First-principles data

4H-SiC (space group P63mc), vacancy of Si next to interstitial F, 4H polytype, charge 0, spin 3/2, on the hexagonal site of Si, about Cs symmetry, nucleus: C with 3 Si at 1.83 to 1.84 Å, with the most spin, mean of 3 alike
functional: DD-PBE0 on HSE06 geometries
remark: a state with opposed spins is lower; not HSE06's ground state
carbon-13 contact hyperfine coupling: 32.2 MHz
b(¹³C) (where A∥ = a + 2b): 21.9 MHz
atomic spin population (Voronoi partitioning): 0.723 electrons